Crystal & System & Functional & Remark & Result \\
\hline
tetragonal zirconium dihydride (101)/C-type lutetium oxide (110) & - & r²SCAN+rVV10 with HSE06 band edges & this method failed a lab check: a barrier's change between two metals on one substrate & φ$_{Bn}$ 1.60 eV; φ$_{Bp}$ 4.11 eV \\
titanium nitride (001)/lanthanum aluminate (10−10) (rhombohedral perovskite type) stack & - & r²SCAN+rVV10 with HSE06 band edges & - & φ$_{Bn}$ 0.96 eV \\
trigonal Ti$_6$O(10-10)/hexagonal zinc oxide (10-10) & - & r²SCAN+rVV10 with HSE06 band edges & this method failed a lab check: a barrier's change between two metals on one substrate & φ$_{Bn}$ -0.37 eV; φ$_{Bp}$ 2.90 eV \\
lanthanum(111)/alumina(100) (β-gallia structure) stack & - & r²SCAN+rVV10 with HSE06 band edges & - & φ$_{Bn}$ 1.47 eV \\
hexagonal zirconium diboride (11-20)/trigonal Cs$_2$PtC$_2$(10-10) & - & r²SCAN+rVV10 with HSE06 band edges & this method failed a lab check: a barrier's change between two metals on one substrate & φ$_{Bn}$ 0.19 eV; φ$_{Bp}$ 1.32 eV \\
Rh(111) on SrSnO3(001) (orthorhombic perovskite structure) & - & r²SCAN+rVV10 with HSE06 band edges & the interface didn't stay intact & φ$_{Bn}$ 0.53 eV \\
calcium monosilicide/silicon(111), with segregated Sb & - & r²SCAN with HSE06 band edges & this method failed its lab check & φ$_{Bn}$ 0.67 eV; φ$_{Bp}$ 0.44 eV \\
P6/mmm VB2(10-11) on I4/mcm KN3(112) & - & r²SCAN+rVV10 with HSE06 band edges & this method failed a lab check: a barrier's change between two metals on one substrate & φ$_{Bn}$ 2.62 eV; φ$_{Bp}$ 2.90 eV \\
V$_3$Rh/beryllium telluride (001) & - & r²SCAN with HSE06 band edges & this method failed its lab check & φ$_{Bn}$ 2.43 eV; φ$_{Bp}$ -0.02 eV \\
rhombohedral SrSn$_2$As$_2$(0001)/cubic aluminum antimonide (111)B & - & r²SCAN+rVV10 with HSE06 band edges & this method failed a lab check: a barrier's change between two metals on one substrate & φ$_{Bn}$ 0.93 eV; φ$_{Bp}$ 0.63 eV \\
amorphous AlInO3 on GaN & - & r²SCAN with hybrid band edges & a learned potential made the glass; this method failed a lab check: barrier for electrons & electron barrier height -0.414 eV \\
Pm-3m NbO(110) on I41/amd TiO2(101) & - & r²SCAN+rVV10 with HSE06 band edges & this method failed a lab check: a barrier's change between two metals on one substrate & φ$_{Bn}$ 0.14 eV; φ$_{Bp}$ 3.45 eV \\
cubic scandium trialuminide (111)/monoclinic tantalum pentoxide (100) & - & r²SCAN+rVV10 with HSE06 band edges & this method failed a lab check: a barrier's change between two metals on one substrate & φ$_{Bn}$ 0.35 eV; φ$_{Bp}$ 4.34 eV \\
osmium/Cd$_2$SeTe(001) & - & r²SCAN with HSE06 band edges & this method failed a lab check: a barrier's change between two contacts on one III–V crystal; this method failed a lab check: a barrier's change between two nitrides or other such compounds on Si or Ge & φ$_{Bn}$ 0.13 eV; φ$_{Bp}$ 0.97 eV \\
monolayer ZrNCl on IrO2(110) & - & r²SCAN+rVV10 with HSE06 band edges & this method failed a lab check: a barrier's change between two contacts, against spectra & φ$_{Bn}$ 1.25 eV; φ$_{Bp}$ 1.631 eV \\
AuZn/germanium(001) & - & r²SCAN with HSE06 band edges & this method failed its lab check & φ$_{Bn}$ 0.68 eV; φ$_{Bp}$ -0.03 eV \\
rhodium ditelluride/1L-PtS$_2$ junction & - & r²SCAN+rVV10 with HSE06 band edges & this method failed a lab check: a barrier's change between two contacts, against spectra & φ$_{Bn}$ 0.876 eV; φ$_{Bp}$ 1.775 eV \\
titanium(10-10)/1L-MoSSe (S side down) junction & - & r²SCAN+rVV10 with HSE06 band edges & the sheet didn't stay whole; this method failed a lab check: a barrier's change between two contacts, against spectra & φ$_{Bn}$ 1.005 eV; φ$_{Bp}$ 0.942 eV \\
gallium antimonide covered by a-Al$_2$Hf$_2$O$_7$ & - & r²SCAN with hybrid band edges & a learned potential made the glass; this method failed its lab check & electron barrier height 2.599 eV; hole barrier height 3.527 eV \\
PtZn/β-Ga$_2$O$_3$(001) & - & r²SCAN with HSE06 band edges & this method failed its lab check & φ$_{Bn}$ 1.31 eV; φ$_{Bp}$ 2.88 eV \\
ZrRh$_3$/4H-SiC(000-1) & - & r²SCAN with HSE06 band edges & this method failed its lab check & φ$_{Bn}$ 1.44 eV; φ$_{Bp}$ 1.70 eV \\
rhodium ditelluride/1L-ZrS$_2$ junction & - & r²SCAN+rVV10 with HSE06 band edges & this method failed a lab check: a barrier's change between two contacts, against spectra & φ$_{Bn}$ 0.316 eV; φ$_{Bp}$ 1.67 eV \\
TiAl(101) on BaF2(110) (fluorite structure) & - & r²SCAN+rVV10 with HSE06 band edges & - & φ$_{Bn}$ 2.30 eV \\
O as an interstitial at the interface of NiSi(010) on Si(001) & 1.69×10¹⁴ per cm² & HSE & another sort of site lies lower; an idealized interface; the same calculation in r2SCAN failed its lab check & Φ$_{Bn}$ 0.66 eV; hole barrier height 0.49 eV \\